First-principles data

| Compound | Space group | System | Functional | Remark | Result | measured |
|---|---|---|---|---|---|---|
| PtSnMoSe6 | No. 146 | two-dimensional structure, thickness 1 layer | rev-vdW-DF2 | - | average nearest-neighbour interatomic distance 2.525 Å; thickness t measured between outermost atomic centres 2.875 Å; a 6.547 Å | - |
| c-boron phosphide | - | B_P×, 54-atom host supercell, B-rich regime | PET-OMat-S (machine-learned potential) | - | energy of formation 2.03 eV | - |
| palladium diselenide | No. 205 | (001) surface, slab thickness = 9.4 Å | DFT-PBE | - | surface energy σ 0.21 J m-2 | - |
| Hf3ZrSe8 | C2/m | sheet, 2 layers | PBE+D3(BJ) | - | EA 5.10 eV | - |
| TiGeSb | No. 129 | (100) surface, slab thickness = 7.4 Å | DFT-PBEsol | - | average nearest-neighbour interatomic distance 2.678 Å; geometric slab thickness excluding atomic radii 5.594 Å; minimum nearest-neighbour distance 2.578 Å | - |
| orthorhombic NiGe | Pnma | (001) surface, 8.6 Å film | DFT-PBEsol | - | work function 4.55 eV | - |
| TaNbRu2 | No. 123 | - | PET-MAD-S 1.6 (machine-learned potential) | - | formation energy -0.32 eV per atom | - |
| TiTaNb2N4 | No. 156 | Bi_Ta, substituted fraction x = 1/4 | r2SCAN+SOC | doubtful: it includes the strain energy of another functional's geometry | substitutional energy 7.89 eV | - |
| β-quartz germanium dioxide | No. 180 | - | DFT-HSE06 | - | theoretical band-gap energy 5.13 eV | GeO2 (rutile, P42/mnm): band gap = 4.68 eV |
| Ga4SeS3 | No. 156 | V_Ga× (site 1 of 4), 32-atom supercell, elemental reference states | PET-MAD-S 1.6+D3(BJ) (machine-learned potential) | - | energy of formation 2.80 eV | - |
| Zr4CN3 | No. 12 | - | PET-OMat-S (machine-learned potential) | - | bulk elastic modulus 232 GPa | - |
| Sn3H | - | sheet | PW91 | - | mean density of states in a window of roughly ±0.2 eV centred on EF 0.029 states/eV per atom | - |
| LaNi2P2 | No. 139 | (100) surface, slab thickness = 6.0 Å | DFT-PBE | - | mean density of states in a window of roughly ±0.2 eV centred on EF 0.857 states/eV per atom | - |
| HfTiSn2O8 | P3m1 | - | MACE-MPA-0 (machine-learned potential) | doubtful: the cell and its end members may not have kept one structure | ΔH_mix relative to HfTi3O8 (P3m1) and HfSn3O8 (P3m1) -31.47 meV atom⁻¹ | - |
| Cd2HfSiO6 | No. 8 | - | revPBE | doubtful: the cell and its end members may not have kept one structure | ΔH_mix relative to CdHfO3 (Cm) and CdSiO3 (Cm) 67.00 meV atom⁻¹ | - |
| pyrite-type silicon diphosphide | No. 205 | V_P×, 24-atom host supercell, P-rich regime | DFT (LDA) | doubtful: it includes the strain energy of another functional's geometry | energy of formation 2.14 eV | - |